Computed values

According to r2SCAN+rVV10, Sn4S6SeTe (P3m1, no. 156) (lattice parameters set to Zr4S6SeTe values) has a density of states within about 0.4 eV of the Fermi level of 0.149 states/eV per atom.

According to DFT-PBEsol, GaHgIr2 (P42/mmc, no. 131) has a density of states within about 0.4 eV of the Fermi level of 0.479 states/eV per atom.

At the DFT-r2SCAN level, BiS (P-3m1) (remark: doubtful) shows a density of states within about 0.4 eV of the Fermi level of 0.137 states/eV per atom.

According to DFT-HSE06, IrSb3Se3S5 (Cm, no. 8) has a density of states within about 0.4 eV of the Fermi level of 0.337 states/eV per atom.

At the DFT-PBEsol level, In4Fe3 (C2/m, no. 12) (at p = 12 GPa) shows a density of states within about 0.4 eV of the Fermi level of 0.812 states/eV per atom and a largest spin moment on one atom of 1.801 μB.

According to MGGAC, W3NbSe5Te3 (P3m1, no. 156) (-1.5% uniaxial strain parallel to [0001]) has a density of states within about 0.4 eV of the Fermi level of 0.220 states/eV per atom.

At the DFT-PBEsol level, Ge5SnSe4Te2 (Pmm2, no. 25) shows a density of states within about 0.4 eV of the Fermi level of 0.336 states/eV per atom.

At the MVS level, Ag6TiZr2Hf3 (Cmm2, no. 35) shows a density of states within about 0.4 eV of the Fermi level of 0.502 states/eV per atom.